Computed values

SCAN predicts that Zr₂S₄Br₃Cl (P1, #1) has a hole eff. mass (directional harmonic avg.) of 1.868 m0.

DFT (r2SCAN) predicts that Rb₂AuF (R-3m, #166) has a hole eff. mass (directional harmonic avg.) of 1.968 m0.